Compound, Case, Theory, Remark, Result
otherwise H-covered Ge(001) with a (2×1) reconstruction, "reaction SiH2I2(g) → SiH2I* + I* (dissociative adsorption) at the two atoms of one dimer (bare Ge and bare Ge), 2.56 nm² cell", transition-state theory on r²SCAN+rVV10, this method missed its lab check on barriers, "decadic logarithm of the rate per available site in 1/s, from the gas phase over the barrier, at 1 Torr and 300 °C 4.0; decadic logarithm of the rate per available site in 1/s, from the gas phase over the barrier, at 1 Torr and 400 °C 3.4; decadic logarithm of the rate per available site in 1/s, from the gas phase over the barrier, at 1 Torr and 500 °C 3.0; log10 of the rate constant in s⁻¹ from the adsorbed state at 300 °C 10.9; log10 of the rate constant in s⁻¹ from the adsorbed state at 400 °C 11.1; log10 of the rate constant in s⁻¹ from the adsorbed state at 500 °C 11.2"
"hydrogen-terminated Si(001)-2×1 surface, in-plane strain +1.5% (positive = tensile)", "reaction SiCl2(g) + H* → SiHCl2* (insertion in a surface bond) at a surface Si atom, 2.44 nm² cell", transition-state theory on HSE06-D3(BJ)//r²SCAN+rVV10, not checked against measurements, "decadic logarithm of the rate per available site in 1/s, from the gas phase over the barrier, at 1 Torr and 400 °C 2.5; decadic logarithm of the rate per available site in 1/s, from the gas phase over the barrier, at 1 Torr and 600 °C 2.3; decadic logarithm of the rate per available site in 1/s, from the gas phase over the barrier, at 1 Torr and 800 °C 2.2; decadic logarithm of the rate per available site in 1/s, from the gas phase over the barrier, at 1 Torr and 1000 °C 2.2; log10 of the rate constant in s⁻¹ from the adsorbed state at 400 °C 6.8; log10 of the rate constant in s⁻¹ from the adsorbed state at 600 °C 8.0"
otherwise H-covered diamond(001)-2×1, "reaction H(g) + CH3* → CH2* + H2(g) (abstraction by a radical) at a surface C atom, a neighbouring C bears H, 1.01 nm² cell", transition-state theory on HSE06-D3(BJ)//r²SCAN+rVV10, r2SCAN+rVV10 missed its lab check on barriers, "decadic logarithm of the rate per available site in 1/s, from the gas phase over the barrier, at 1 Torr and 700 °C 3.9; decadic logarithm of the rate per available site in 1/s, from the gas phase over the barrier, at 1 Torr and 900 °C 4.2; decadic logarithm of the rate per available site in 1/s, from the gas phase over the barrier, at 1 Torr and 1100 °C 4.3"
chlorine-terminated Si(001)-2×1 surface, "reaction H(g) + Cl* → HCl(g) (abstraction by a radical) at a surface Ge atom next to Si, 2.36 nm² cell", transition-state theory on HSE06-D3(BJ)//r²SCAN+rVV10 with a ωB97M-V cluster correction, r2SCAN+rVV10 missed its lab check on barriers, "decadic logarithm of the rate per available site in 1/s, from the gas phase over the barrier, at 1 Torr and 400 °C 4.0; decadic logarithm of the rate per available site in 1/s, from the gas phase over the barrier, at 1 Torr and 600 °C 4.5; decadic logarithm of the rate per available site in 1/s, from the gas phase over the barrier, at 1 Torr and 800 °C 4.8; decadic logarithm of the rate per available site in 1/s, from the gas phase over the barrier, at 1 Torr and 1000 °C 5.0"